First-principles data

NiTe₂ (nickel ditelluride) [P3̄m1, trigonal] / r2SCAN+rVV10 / E_exf per unit area: 35.8 meV/Å^2 / layer exfoliation energy (ΔE_exf): 153 meV per atom / N(E_F) of the monolayer: 0.56 per eV per atom / work function W of the 2D sheet: 4.60 eV / geometric thickness of one layer (without vdW radii): 2.74 Å
In₂ZrF₆ [C2/m, monoclinic] / r2SCAN+rVV10 / E_exf per unit area: 14.0 meV/Å^2 / layer exfoliation energy (ΔE_exf): 40 meV per atom / monolayer ionization potential: 6.13 eV / electron affinity (EA) of a single layer: 2.20 eV
VP₂S₆ [P1, triclinic] / r2SCAN+rVV10 / E_exf per unit area: 17.0 meV/Å^2 / layer exfoliation energy (ΔE_exf): 57 meV per atom / exfoliation energy relative to a lower-energy bulk stacking: 17.2 meV/Å^2 / monolayer ionization potential: 6.47 eV
V2O3(OH)2 [C2/m] / r2SCAN+U+rVV10 / E_exf per unit area: 60.2 meV/Å^2 / layer exfoliation energy (ΔE_exf): 116 meV per atom / interlayer binding energy without relaxation of the isolated layer: 77.4 meV/Å^2 / monolayer ionization potential: 5.17 eV